Simulation summary

Compound	Symmetry	System	Method	Remark	Result
amorphous HfO<sub>2</sub> surface with an OH density of 6.7 nm⁻²	-	HfCl4 adsorbed on a full inhibitor layer of CF3COOH (bound by CF3COOH + OH* → C2O2F3* + H2O; 4.2 per nm²), less one molecule per cell,, 1.19 nm² cell	transition-state theory on optB88-vdW//r2SCAN+rVV10	not checked against measurements; one patch of a glass that a learned potential made; with estimated vibrations	Arrhenius activation energy of molecular desorption (250 °C) 0.81 eV; log10 of the rate constant of molecular desorption in s⁻¹ (150 °C) 8.6; log10 of the rate constant of molecular desorption in s⁻¹ (250 °C) 10.4; log10 of the rate constant of molecular desorption in s⁻¹ (350 °C) 11.7
wurtzite Al<sub>0.67</sub>Sc<sub>0.33</sub>N alloyed with Lu at 4.17% of the cation sites	-	stress-free, one quasi-random Al30Sc16Lu2N48 cell	HSE06	-	static permittivity perpendicular to c (at fixed strain) 9.41; static permittivity along c (at fixed strain) 13.25
zincblende SiC	-	Cr<sub>C</sub>, charge +1, 3 unpaired electrons, Cr relaxed off the site, like an interstitial beside a vacancy, no free-carrier scattering, 1e20 defects/cm³	r2SCAN + T-matrix and Boltzmann transport	this method missed its lab check on dopants that give free carriers; leaves out scattering by the defect's spin or reorientation; may not be converged in the phonon mesh	lattice thermal conductivity at 300 K (with only the defect's mass change) 288 W/(m K)
reaction Ru(Cp)* → Ru* + (Cp)* on Al-terminated RuAl(100)	-	-	harmonic transition-state theory on rev-vdW-DF2	this method missed its lab check on barriers; no saddle, and the path may rise further	log10 of the forward rate constant in s⁻¹ (200 °C) -2.0; log10 of the forward rate constant in s⁻¹ (300 °C) 0.8; log10 of the forward rate constant in s⁻¹ (400 °C) 2.7; log10 of the backward rate constant in s⁻¹ (300 °C, per site at unit coverages) 13.1
amorphous InGaZnO4 (cooled at 3 K/ps)	-	O atom (bonded to 1 Ga and 2 Zn; 2.75 Å from the defect) at interstitial H (charge -1; as a hydroxyl; nearest metals Ga at 2.4 Å, In at 2.4 Å, Zn at 2.4 Å, In at 2.7 Å and Ga at 3.4 Å)	r2SCAN	such values missed their lab check; a learned potential made the glass; metals trap two of the electrons, and in HSE06 such forms are almost never as stable as charge +1; includes a lasting rearrangement of the glass	quadrupole coupling C_Q of ¹⁷O 4.73 MHz; field-gradient asymmetry η 0.78
C	Fd-3m	Pt on C's site, charge -1, 3 unpaired electrons, no free-carrier scattering	PBEsol (partly with r2SCAN force constants) + T-matrix and Boltzmann transport	the same calculation in r2SCAN missed its lab check on dopants that give free carriers; leaves out scattering by the defect's spin or reorientation; rough, as it's largely extrapolated to long waves; from a small supercell, whose images affect the defect strongly	lattice thermal conductivity at 300 K (1e21 defects/cm³) 84.6 W/(m K)
interstitial H in amorphous In-Ga-Zn-O with an In:Ga:Zn atomic ratio of 4:2:3	-	charge +1, as a hydroxyl whose O is bonded to Zn at 2.10 Å, In at 2.16 Å, In at 2.25 Å, with the next O 1.73 Å from H	r2SCAN	a learned potential made the glass; this method's wavenumbers just missed their lab check	harmonic O-H stretch wavenumber 3206 cm-1; O-H bond length 0.989 Å; Bader charge of H 0.61 e
interstitial Ir in amorphous W<sub>4</sub>N	-	relaxed from the largest voids, mean over sites	r2SCAN	a learned potential made the glass	Bader charge of Ir (at rest) -1.20 e; Bader volume of Ir (at rest) 18.5 Å³; magnetic moment of Ir (at rest) 0.0 μB; distance from Ir to its nearest atom (at rest) 2.38 Å
interstitial H in amorphous In-Sn oxide (In:Sn = 9:1)	-	charge +1, as a hydroxyl whose O is bonded to In at 2.24 Å, In at 2.25 Å, In at 2.51 Å, with the next O 1.93 Å from H	r2SCAN	a learned potential made the glass; this method's wavenumbers just missed their lab check	harmonic O-H stretch wavenumber 3379 cm-1; O-H bond length 0.984 Å; Bader charge of H 0.60 e
zinc–ruthenium neutral-atom pair in isolation	-	lowest electronic state found, head-on collision, by centre-of-mass energy	scalar-relativistic MP2	not checked against measurements	distance of closest approach (at 1000 eV) 0.611 Å; distance of closest approach (at 3000 eV) 0.4387 Å
perovskite-phase CaTiO<sub>3</sub>	-	(001) film at -1% biaxial strain, space group Pm	DD-PBE0 on r2SCAN+rVV10 geometries	not checked against measurements	calculated band gap 3.96 eV
amorphous Ga-Zn mixed oxide with a molar Ga-to-Zn ratio of 1:2	-	O atom (bonded to 1 Ga and 3 Zn; 2.65 Å from the defect) at an O vacancy holding one H (charge +1; as H on metal; the missing O was bonded to 2 Ga and 1 Zn; nearest metals Ga at 1.7 Å, Zn at 2.9 Å, Ga at 3.0 Å, Zn at 3.4 Å and Zn at 3.4 Å)	r2SCAN	not checked against measurements; a learned potential made the glass; without the cell's charged background, about 0.2 eV higher per unit of positive charge; with the core hole its sign may differ	initial-state O 1s binding-energy shift (relative to its element's mean in the defect-free film) 0.20 eV; initial-state O 1s binding-energy shift (relative to the same atom without the defect) -0.48 eV
bare α-Al2O3(0001)	-	I atom (bonded to Al of the surface) of reacted HI (split into I (on Al) and H (on O)), coverage 0.73 per nm²	PBEsol ΔSCF on r2SCAN+rVV10 geometries	not checked against measurements; other products may be lower	core-level I 3d5/2 binding-energy shift (relative to I bonded to H in gaseous HI) -3.16 eV
isolated slab with 8 metal-atom layers built from bulk ferroelectric Pca21 Hf<sub>0.5</sub>Zr<sub>0.5</sub>O<sub>2</sub> in the (011) orientation	-	polar axis c, Hf and Zr in alternate planes, with 3 HF taken up on each face per 37 Å² cell	r2SCAN on r2SCAN+rVV10 geometries	not checked against measurements; sensitive to the arrangement of H	vacuum level at the polarization's positive face minus that at its negative face -1.58 eV
TaI<sub>4</sub>* on the N-terminated ε-TaN(10-11) surface	-	-	optB88-vdW//rev-vdW-DF2	the same calculation in rev-vdW-DF2 missed its lab check on binding energies; some starts fell apart, so it may be short-lived	harmonic free energy of adsorption at 10 Pa (200 °C) -4.02 eV; harmonic free energy of adsorption at 10 Pa (300 °C) -3.73 eV; harmonic free energy of adsorption at 10 Pa (400 °C) -3.44 eV
reaction TaO(NH<sub>2</sub>)(g) + e⁻ → Ta(NH<sub>2</sub>)⁻(g) + O(g)	-	-	r2SCAN-D4//ωB97X-D3(BJ)	not checked against measurements	thermochemical threshold energy at 0 K 7.93 eV
PF<sub>2</sub> + Br⁺ + 2e⁻ channel in the electron ionization of gas-phase PF<sub>2</sub>Br	-	-	r2SCAN-D4//ωB97X-D3(BJ)	not checked against measurements	thermochemical threshold energy at 0 K 14.84 eV
quartz-type GeO<sub>2</sub>	-	B<sub>Ge</sub>, in its lowest form at each charge	DD-r2SCAN	not checked against measurements	relaxation volume (charge -1, Fermi level at the valence band top) -20.4 Å³; relaxation volume (charge -1, Fermi level at the conduction band bottom) -27.9 Å³; slope of the formation energy with tensile biaxial strain in the (001) plane (charge -1, Fermi level at the valence band top) 59 meV/%; slope of the formation energy with tensile strain under uniaxial stress along [100] (charge -1, Fermi level at the valence band top, minimum over orientations) 1 meV/%; slope of the formation energy with tensile strain under uniaxial stress along [100] (charge -1, Fermi level at the valence band top, maximum over orientations) 31 meV/%
amorphous AlOF	-	ligand transfer F* + TiCl4 → Cl* + TiFCl3, which hands Cl to a top Al atom (originally bonded to 4 F and 2 O), 1.39 nm² cell	r2SCAN+rVV10	one site of one small amorphous model; the product has a lower form; the starting site has a lower form	zero-point correction to the reaction energy (from the separated reactants to the separated products) -0.03 eV
hydroxylated α-cristobalite SiO<sub>2</sub>(101) (single silanols, 4.9 OH/nm²)	-	band of the bend of OH bonded to Hf (mixed with the Hf-O stretch of OH bonded to Hf; bend of OH bonded to Hf and Si; one mode per cell) at the reacting site after the step Hf-O-H* + SiCl4 → Hf-O-SiCl3* + HCl (earlier: HfCl4 binds at O-H and loses Cl as HCl, then H2O replaces the grafted group's Cl with OH, releasing HCl (three times)), 1.6 nm² cell	r2SCAN+rVV10	such values missed their lab check in r2SCAN+rVV10; the product may have lower forms; less sure, as it couples to atoms that were held	harmonic wavenumber 511 cm-1
zincblende Si<sub>0.5</sub>Ge<sub>0.5</sub>	#216	V<sub>Si</sub>-H<sub>i</sub> pair, an ordered alloy, charge 0, spin 1/2, about Cs symmetry, nucleus: Si with 4 Ge at 2.40 to 2.41 Å, 6.08 Å from the atom with the most spin, mean of 2 alike	r2SCAN on HSE06 geometries	-	net spin on the atom (in its Voronoi cell) 0.020 electrons
reaction Ru(CH2CHCH2)(cod)* → Ru(cod)* + CH2CHCH2* on Ru(0001)	-	cod: 1,5-cyclooctadiene	RPBE//rev-vdW-DF2	the saddle has no imaginary mode on a rigid slab	activation barrier from the adsorbed reactant 0.08 eV
dissociative electron attachment to gas-phase CFCl<sub>2</sub>Br yielding F⁻ and CCl<sub>2</sub>Br	-	-	CCSD(T)//ωB97X-D3(BJ)	not checked against measurements	thermochemical threshold energy at 0 K 1.13 eV
the gas-phase reaction Ni(EtCp)2 + H2O → Ni(EtCp)(OH) + EtCpH	-	-	r2SCAN-D4//PBE0-D3(BJ)	not checked against measurements	reaction enthalpy at 298 K 97.9 kJ/mol